Calculated properties

Within SCAN, Nb₃WO₈ (niobium tungsten oxide) (space group Cmmm, #65) (biaxially strained by +1.5% in the (100) plane) is found to have a DOS within ~0.4 eV of EF of 0.412 states/eV per atom. Within PBE, Cu₂InGaO₄ (copper indium gallium oxide) (space group P6̄m2, #187) (ε = +1.5% along [0001], all other strain components zero) is found to have a lowest q = 0 optical phonon frequency ν_opt (minus sign if imaginary) of 29.77 cm^-1. CsCl-type IrAl was studied in CHGNet 0.3.0 (machine-learned potential), where its Hill-averaged shear modulus GH equals 58.70 GPa, its E_VRH equals 161.9 GPa, its C11 equals 281.8 GPa, its C12 equals 194.8 GPa, its C44 equals 71.78 GPa and its Poisson's ratio (Hill) equals 0.379. Within PBEsol, SrPbZrOsO6 (space group I-4) is found to have an E_form of -2.2 eV per atom. GaVC₂ (gallium vanadium carbide) (space group P3m1, #156) (biaxially strained by -1% in the (0001) plane) was studied in PBEsol, where its E_strain equals 2.191 meV atom⁻¹ and its mean in-plane stress (negative in compression) equals -2.947 GPa. Within HSE06@PBE, GaAlN₂ (gallium aluminum nitride) (space group P3m1, #156) ([0001]–[11̄00] shear strain: +3%) is found to have a calculated minimum direct band gap of 3.829 eV. Pb2CGe (space group R3m) (on the lattice of Sn2CGe) was studied in PBEsol, where its mean NN distance equals 2.329 Å and its mean first-shell distance at the Pb site equals 2.298 Å. Within PBE, Al₃P₂As (space group P3m1, #156) (-0.5% [0001] uniaxial strain) is found to have a strain averaged over the two transverse directions of 0.096 %. 3C-carborundum (space group F4̄3m, #216) (+1% biaxial (111) strain at constant perpendicular cell length) was studied in GFN1-xTB (tight binding), where its E_strain equals 3.630 meV atom⁻¹ and its mean in-plane stress (negative in compression) equals 5.047 GPa. Within AM05, MgZn4S3Se2 (space group R3m) (+2.4% uniaxial strain along [1-100], other dimensions held) is found to have a CBM effective mass of 0.15 m0. In₂AuGaP₄ (indium gold gallium phosphide) (space group Pmm2, #25) (biaxially strained by -1.2% in the (100) plane) was studied in PET-MAD-S 1.6 (machine-learned potential), where its E_strain equals 2.463 meV atom⁻¹ and its mean in-plane stress (negative in compression) equals -1.411 GPa. Within PBE, GeSn₂SiO₈ (space group C2/m, #12) is found to have a harmonic average of the effective mass of holes over crystal directions of 1.428 m0.